Calculated properties

Task: estimate the ωB97M-V//r2SCAN+rVV10 result for the etch step (*Si)Si(OH)3 + H2O(g) → *SiH + Si(OH)4(g) (H2O breaking the last Si-Si back bond) on Si(111), with one H on each top Si atom (1.15 nm² cell) (remark: r2SCAN+rVV10 missed its lab check on barriers; the reference surface relaxed to a lower form).
Answer: activation energy from the adsorbed state 1.42 eV, relative energy of the transition state, with the separated reactants as zero 0.95 eV and reverse activation energy from the adsorbed products 2.10 eV

Q: What does ωB97X-D3(BJ) give for gaseous NiCl2(NCMe)⁻ (doublet, in loosely held pieces, anion of: (acetonitrile)dichloronickel)?
A: The net atomic charge of nickel in the Hirshfeld scheme is -0.05 e, the charge on each chlorine atom by Hirshfeld partitioning is -0.43 e, the Hirshfeld spin on Ni is 0.94 and the Hirshfeld spin population per Cl atom is 0.03.

Q: What does r2SCAN+rVV10//rev-vdW-DF2 give for CO2 adsorbed on the Al-terminated RuAl(100) surface (remark: the same calculation in rev-vdW-DF2 missed its lab check on binding energies)?
A: The free energy of adsorption with harmonic vibrational contributions at 200 °C and 10 Pa is -0.57 eV, the free energy of adsorption with harmonic vibrational contributions at 300 °C and 10 Pa is -0.31 eV and the free energy of adsorption with harmonic vibrational contributions at 400 °C and 10 Pa is -0.06 eV.

Q: What does transition-state theory on rev-vdW-DF2//r2SCAN+rVV10 give for the reaction O-H* + Mo(PhEt)2 → O-Mo(PhEt)(PhEt·H)* (Mo(PhEt)2 = bis(ethylbenzene)molybdenum) at a full inhibitor layer of trimethoxy(propyl)silane (bound by Si(nPr)(OMe)3 + H* → SiC5H13O2* + CH4O; 2.8 per nm²), less one molecule per cell, on amorphous SiO2 with 4.1 OH per nm² (1.45 nm² cell, gas at 10 Pa) (remark: not checked against measurements; an unconfirmed saddle; one patch of a glass that a learned potential made; the slab has a lower form; with estimated vibrations)?
A: The Arrhenius activation energy of the reaction from the adsorbed state at 250 °C is 1.73 eV, the log10 k_fwd (k_fwd in s⁻¹, adsorbed reactant) at 250 °C is -3.9 and the log10 of the site-normalised forward rate (s⁻¹) at 250 °C, reverse step neglected is -11.4.

Q: What does r2SCAN-D4//ωB97X-D3(BJ) give for gaseous Ta(OEt)2⁺ (singlet, cation of: diethoxotantalum) (remark: a ground state's spin is unsure)?
A: The relative electronic energy of the triplet (singlet = 0) is 0.00 eV.

Q: What does transition-state theory on rev-vdW-DF2//r2SCAN+rVV10 give for the reaction Ru(dmbd)(CO)3 → C9H9O3Ru* + H* (by C-H scission; Ru(dmbd)(CO)3 = tricarbonyl(2,3-dimethylbutadiene)ruthenium) at a full inhibitor layer of 3-hexyne (bound by hexyne → C6H9* + ½ H2; 3.2 per nm²), less one molecule per cell, on bare Ru(0001) (1.57 nm² cell, gas at 10 Pa) (remark: not checked against measurements; a product has no bond to the surface, and might desorb; assumes that the H is carried off; with estimated vibrations)?
A: The log₁₀ of the net reaction rate per surface site (s⁻¹) at 150 °C, side reactions ignored is -14.7, the log₁₀ of the net reaction rate per surface site (s⁻¹) at 250 °C, side reactions ignored is -12.5 and the log₁₀ of the net reaction rate per surface site (s⁻¹) at 350 °C, side reactions ignored is -10.9.

Task: estimate the r2SCAN+rVV10 result for P21/c ZrO2 with 3.12% of the cations replaced by Al and 3.12% by Ta (stress-free, Zr30AlTaO64 SQS supercell, one configuration) (remark: not checked against measurements).
Answer: arithmetic mean of the Voigt and Reuss bulk moduli 175 GPa and VRH shear modulus 90 GPa

Q: What does r2SCAN give for an O atom (bonded to 1 In and 2 Ga; 2.98 Å from the defect) at interstitial H (charge +1; as a hydroxyl; nearest metals Zn at 2.5 Å, In at 2.5 Å, Ga at 2.5 Å, Zn at 2.6 Å and In at 2.7 Å) in amorphous In-Ga-Zn-O (In:Ga:Zn = 1:3:2) (remark: not checked against measurements; a learned potential made the glass; without the cell's charged background, about 0.2 eV higher per unit of positive charge; with the core hole its sign may differ)?
A: The initial-state contribution to the O 1s binding energy shift from the average over O atoms in the defect-free film is 0.49 eV and the O 1s BE shift (initial state only, same atom, defective minus pristine) is 0.01 eV.

Q: What does CCSD(T)//ωB97X-D3(BJ) give for the gas-phase dissociative electron attachment e⁻ + RuO(OH) → RuO + OH⁻ (remark: not checked against measurements; some of this molecule's thresholds have a large triples correction; a ground state's spin is unsure)?
A: The thermochemical threshold at 0 K is 2.19 eV.

Q: What does r2SCAN+rVV10 give for a Hf atom (bonded to 4 Cl, and to 2 N of the surface) of intact adsorbed HfCl4 on bare (10-10) face of AlN (at a coverage of 1.08/nm²)?
A: The shortest Hf–Cl bond is 2.60 Å, the longest Hf–Cl bond length is 2.65 Å, the Hf–N bond length to the surface is 2.08 Å and the height h above the top non-H atom of the adsorbate-free slab is 1.5 Å.

Q: What does r2SCAN give for an In atom (neighbours O at 2.17, 2.19, 2.23, 2.25 and 2.35 Å; H at 1.82 Å; nearest metal Zn at 3.08 Å; 1.82 Å from the defect) at an O vacancy holding two H (charge 0; as two H on metals; the missing O was bonded to 2 In and 1 Zn; nearest metals In at 2.1 Å, In at 2.1 Å, Zn at 2.2 Å, In at 3.2 Å and Zn at 3.2 Å) in amorphous In-Ga-Zn-O (In:Ga:Zn = 5:1:3) (remark: such values missed their lab check, which had only other elements; a learned potential made the glass)?
A: The ¹¹⁵In quadrupolar coupling constant C_Q is -254 MHz and the quadrupolar asymmetry is 0.74.

Task: estimate the ωB97M-V//ωB97X-D3(BJ) result for the gas-phase ligand-exchange reaction NbCl5 + SiH(CH3)3 → NbHCl4 + SiCl(CH3)3 (remark: not checked against measurements).
Answer: ΔH‡(298 K) relative to separated reactants on the singlet surface 37.7 kJ mol⁻¹

Task: estimate the r2SCAN result for rhodium interstitial in amorphous Al2O3 (0 charge state, average over supercells) (remark: not checked against measurements; a learned potential made the glass).
Answer: Em for migration 10 Å away from the lowest-energy site 2.56 eV

Q: What does ωB97M-V//ωB97X-D3(BJ) give for the gas-phase dissociative electron attachment e⁻ + AlMe2(OAc) → AlMe2 + OAc⁻ (remark: not checked against measurements)?
A: The thermochemical threshold at 0 K is 2.93 eV.

Task: estimate the HSE06 on r2SCAN geometries result for an O atom (bonded to 1 In and 2 Ga; 1.53 Å from the defect) at an O vacancy holding one H (charge +1; as H on metal; the missing O was bonded to 1 In and 2 Ga; nearest metals Ga at 2.1 Å, Ga at 2.5 Å, In at 3.1 Å, Ga at 3.2 Å and Ga at 3.6 Å) in amorphous In-Ga oxide (In:Ga = 2:1) (remark: such values missed their lab check; a learned potential made the glass; the sign means little, as η is near 1).
Answer: oxygen-17 quadrupolar coupling C_Q -5.18 MHz

Q: What does optB88-vdW//rev-vdW-DF2 give for the surface reaction Al(CH3)2Cl_ads → Al(CH3)Cl_ads + CH3_ads at the Al-terminated (001) surface of θ-CuAl2 (remark: this method puts whole depositions too far uphill)?
A: The energy of reaction with all species adsorbed separately is -0.15 eV.

Q: What does r2SCAN give for a threefold-coordinated As with a dangling bond (bonded to one Al, one Ga and one In) near the interface of Al2O3 on As-terminated (001) In0.5Ga0.5As (1.1 Å into the In0.5Ga0.5As from interface 1, the upper As-terminated (001) face of In0.5Ga0.5As against Al2O3, total charge -1, reaction: As-H + H in a bond of the channel → bare As + H2) (remark: one path at one site in one model; the bonds that change differ from those named; the H2 is bound to the site; not checked against measurements)?
A: The energy of the initial state relative to the neutral dangling bond alone, H2 in the gas and an electron at the conduction edge of In0.5Ga0.5As is -0.53 eV and the energy of the transition state relative to the neutral dangling bond alone, H2 in the gas and an electron at the conduction edge of In0.5Ga0.5As is 0.69 eV.

Q: What does optB88-vdW//rev-vdW-DF2 give for breakdown of Al(CH2CHCH2)(CH3) already adsorbed on Al/Co-terminated CoAl(110) into Al(CH3)* and CH2CHCH2* (remark: this method puts whole depositions too far uphill)?
A: The energy of reaction with all species adsorbed separately is -0.24 eV.

Task: estimate the PBEsol on r2SCAN geometries result for an In-atom interstitial in amorphous SiCN:H film material with hydrogen concentration of 39 at.% (charge +1, Fermi level at the gap centre, ⟨lowest-energy site⟩ averaged over the simulation cells) (remark: not checked against measurements; the glass is a bond-switching model; the glass settled further in some cells).
Answer: solution energy relative to bulk In 1.39 eV and solution energy relative to a free In atom -1.33 eV

Task: estimate the r2SCAN-D4/SMD//B3LYP-D4 result for the aqueous reaction HOOCCOOH + Si(OH)3(OAl(OH)2(H2O)) → Al(OH)2(OC(O)(C(O)(OH)))(H2O) + Si(OH)4 (solutes in molecular (undissociated) form, 1 M in pure water, implicit solvation only) (remark: checked against only a few measurements).
Answer: free energy of reaction ΔGr (T = 25 °C) -7.0 kJ mol⁻¹

Task: estimate the PBE0-D3(BJ) result for gaseous Ti(CH2SiMe3)(NMe2)3.
Answer: permanent dipole moment 1.98 D, energy of the highest-lying occupied molecular orbital -6.22 eV, calculated HOMO–LUMO gap 5.67 eV, ZPE correction to the electronic energy 1002.1 kJ mol⁻¹, S°_298 694 J/(mol K) and harmonic vibrational frequency of the most intense IR band 2974 cm⁻¹

Q: What does HSE06-D3//r2SCAN+rVV10 give for NF3 adsorbed on bare monoclinic ZrO2(-111) (coverage 0.75 per nm², reacted: split into NO (with O from the surface, unbound) and 3 × F (on Zr), 3 F-N bonds opened) (remark: not checked against measurements; other products may be lower)?
A: The reactive chemisorption energy, gas-phase reference (negative = exothermic) is -5.62 eV.

Task: estimate the PBEsol result for antipolar orthorhombic (Pbca) Hf0.5Zr0.5O2 where Sc occupies 6.25% of the cation sites and the O sublattice has 1.56% compensating and 3.12% uncompensated vacancies (stress-free, Hf15Zr15Sc2O61 SQS supercell, one configuration) (remark: not checked against measurements).
Answer: calculated band gap (counting any defect levels) 0.80 eV

Task: estimate the r2SCAN+rVV10 with PBEsol's Born charges and ε∞ result for Ruddlesden-Popper Sr3Ti2O7 (stress-free, space group I4/mmm, the ideal Ruddlesden-Popper cell's axes a ≤ b, single domain at 0 K and fixed strain) (remark: this method missed its lab check).
Answer: static εr (E ∥ a) 138, static κ along the b axis 138 and c-axis static dielectric constant 27.9